polar o-phase (Pca21) Hf0.5Zr0.5O2 (111) film with 5 layers of metal ions and vacuum on both sides, polar axis c, Hf and Zr in alternate planes, with 2 × (OH⁻ added on the positive face and H⁺ added on the negative face) per 45 Å² cell | r2SCAN+rVV10 (remark: not checked against measurements; it may have no barrier to the lower form; only metastable) | layer-resolved ECoN, cation layer 1 from the positive (P+) polar surface: 5.9 | layer-resolved ECoN, cation layer 2 from the positive (P+) polar surface: 6.8 | layer-resolved ECoN, cation layer 3 from the positive (P+) polar surface: 6.8 | layer-resolved ECoN, cation layer 4 from the positive (P+) polar surface: 6.6 | layer-resolved ECoN, cation layer 5 from the positive (P+) polar surface: 6.0
a free-standing (-111) film of 5 cation layers cut from monoclinic (P21/c) HfO2, with 4 × (O replaced by 2 F) on each face per 44 Å² cell | r2SCAN+rVV10 (remark: not checked against measurements) | effective co-ordination number of cation layer 1, counting inwards from each face and averaging the two: 6.6 | effective co-ordination number of cation layer 2, counting inwards from each face and averaging the two: 6.8 | effective co-ordination number of cation layer 3, counting inwards from each face and averaging the two: 6.7
substrate-free ZrO2 film 6 cation layers thick, cut parallel to the (-111) plane of the monoclinic P21/c crystal, 2×1 cell, bare | r2SCAN+rVV10 (remark: not checked against measurements) | effective co-ordination number of cation layer 1, counting inwards from each face and averaging the two: 5.8 | effective co-ordination number of cation layer 2, counting inwards from each face and averaging the two: 6.8 | effective co-ordination number of cation layer 3, counting inwards from each face and averaging the two: 6.7
a free-standing (110) film of 4 cation layers cut from rutile (P42/mnm) TiO2, 2×1 cell, with 2 × (O added as a peroxide) on each face per 38 Å² cell | r2SCAN+rVV10 (remark: not checked against measurements) | effective co-ordination number of cation layer 1, counting inwards from each face and averaging the two: 5.9 | effective co-ordination number of cation layer 2, counting inwards from each face and averaging the two: 5.8
8-cation-layer free-standing (100) slab of NaCl-type ZnO (Fm-3m), bare | r2SCAN+rVV10 (remark: not checked against measurements) | effective co-ordination number of cation layer 1, counting inwards from each face and averaging the two: 5.0 | effective co-ordination number of cation layer 2, counting inwards from each face and averaging the two: 6.0 | effective co-ordination number of cation layer 3, counting inwards from each face and averaging the two: 6.0 | effective co-ordination number of cation layer 4, counting inwards from each face and averaging the two: 6.0
a free-standing (-201) film of 6 cation layers cut from β (C2/m) Ga2O3, indexed on a 12.2 × 3.0 × 5.8 Å cell, 2×1 cell, with 1 H2O taken up on each face per 45 Å² cell | r2SCAN+rVV10 (remark: not checked against measurements) | effective co-ordination number of cation layer 1, counting inwards from each face and averaging the two: 4.6 | effective co-ordination number of cation layer 2, counting inwards from each face and averaging the two: 4.9 | effective co-ordination number of cation layer 3, counting inwards from each face and averaging the two: 4.9
freestanding AlN thin film with (11-20) orientation and 10 cation layers derived from the wurtzite structure (P63mc), in-plane lattice relaxed, with areas as cut, bare | r2SCAN+rVV10 (remark: not checked against measurements) | effective co-ordination number of cation layer 1, counting inwards from each face and averaging the two: 3.0 | effective co-ordination number of cation layer 2, counting inwards from each face and averaging the two: 4.0 | effective co-ordination number of cation layer 3, counting inwards from each face and averaging the two: 4.0 | effective co-ordination number of cation layer 4, counting inwards from each face and averaging the two: 4.0 | effective co-ordination number of cation layer 5, counting inwards from each face and averaging the two: 4.0
freestanding GeO2 thin film with (100) surfaces and 6 cation layers derived from the orthorhombic α-PbO2-type structure (Pbcn), indexed on a 4.3 × 5.3 × 4.8 Å cell, bare | r2SCAN+rVV10 (remark: not checked against measurements) | effective co-ordination number of cation layer 1, counting inwards from each face and averaging the two: 4.8 | effective co-ordination number of cation layer 2, counting inwards from each face and averaging the two: 5.9 | effective co-ordination number of cation layer 3, counting inwards from each face and averaging the two: 6.0